Compound	Case	Theory	Electronic density of states near the Fermi level (within about 0.4 eV) [states/eV per atom]
211 MAX phase vanadium aluminum carbide	substitutional N impurity at the C site (N_C), 1 in 8	LDA	0.565